Computed values

When SnPbSe2(100) surface (No. 129) (8.5-Å-thick slab) is calculated with GGA-PBEsol, the calculated energy gap is 0.7 eV.
When Co3Fe3Cr2Mn3Si5 (No. 160) is calculated with MACE-MPA-0 (machine-learned potential), the G_VRH is 103.8 GPa, the E_Hill is 260.6 GPa, the elastic stiffness constant C11 is 340.9 GPa, the elastic stiffness constant C12 is 102.2 GPa, the elastic stiffness constant C13 is 80.91 GPa and the elastic stiffness constant C33 is 387.2 GPa.
When Cd2CaCs2S4 (No. 12) is calculated with HSE12, the calculated energy gap is 3.3 eV.
When Rh3V2(010) surface (No. 71) (3.6-Å-thick slab) is calculated with r²SCAN, the electronic DOS in a window of about ±0.2 eV centered on the Fermi energy is 0.871 states/eV per atom.
We ran r²SCAN on the (10-10) surface of BaLaTe2 (R-3m) (4.0 Å film) and found that its electronic DOS in a window of about ±0.2 eV centered on the Fermi energy is 0.805 states/eV per atom.
When the v(S)^{0} defect (site 2 of 2) in Pb7S3Se4 (No. 12) (28-site supercell) is calculated with r²SCAN, the average nearest-neighbor outward relaxation at the defect site is -0.037 angstrom and the largest displacement of a host atom is 0.164 angstrom.
We ran WC on a neutral Ni vacancy (site 4 of 5) in Mn2FePdNi8 (Amm2) (24-atom cell, from the pure elements) (remark: doubtful: it includes the strain energy of another functional's geometry) and found that its E_f is 2.3 eV.
We ran MS-PBEl on WC-type ZrSe(11-20) surface (5.3-Å-thick slab) and found that its electronic DOS in a window of about ±0.2 eV centered on the Fermi energy is 0.890 states/eV per atom.
We ran GGA-PBEsol on the v(Al)^{0} defect in Al3NdB4O12 (No. 155) (40-site supercell) and found that its average nearest-neighbor outward relaxation at the defect site is 0.195 angstrom and its largest displacement of a host atom is 0.278 angstrom.
We ran HSEsol on Y2SiS (No. 141) and found that its electronic DOS in a window of about ±0.4 eV centered on the Fermi energy is 0.149 states/eV per atom.
When the (110) surface of HgGeSb2 (I-42d) (11.2 Å film) is calculated with GAM, the electron affinity (EA) is 4.3 eV.
We ran LDA on MnSrSb2(100) surface (No. 129) (8.7-Å-thick slab) (remark: not the ground state; doubtful: it includes the strain energy of another functional's geometry) and found that its surface energy is 0.6 J/m2.
We ran GGA-PBEsol on SnBe2SiAs4 (No. 82) and found that its bulk modulus is 74 GPa.
We ran rMS-RPBEl on CdK2SbH (No. 11) (remark: doubtful: it includes the strain energy of another functional's geometry) and found that its formation energy is -0.3 eV atom⁻¹.
When ZnRhZrMg (No. 216) is calculated with GGA-PBEsol, the elastic stiffness constant C44 is 60.70 GPa, the Poisson's ratio (Voigt–Reuss–Hill average) is 0.346, the isotropic aggregate VP is 5.067 km/s, the transverse acoustic velocity vT in polycrystalline form is 2.457 km/s and the Debye characteristic temperature from elastic data is 322.7 K.
We ran r2SCAN+D3(BJ) on AgBrCl (No. 11) and found that its a-axis length is 6.733 angstrom, its b-axis length is 3.653 angstrom, its unit-cell edge length c is 6.954 angstrom, its mass per unit volume is 4.805 g cm⁻³, its nearest-neighbor distance averaged over all atoms is 2.514 angstrom and its conventional unit-cell parameter β is 115.6 degrees.